When the As_O defect in monoclinic HfO2 (P2_1/c) (at the 4e position, surrounded by 3 hafnium and 1 oxygen atoms averaging 2.19 Å away) is calculated with DD-RSH-CAM (remark: an unsure finite-size correction; this method missed its lab check), the transition level ε(7+/5+) measured from the VBM is 2.02 eV and the transition level ε(7+/5+) measured down from the CBM is 4.82 eV.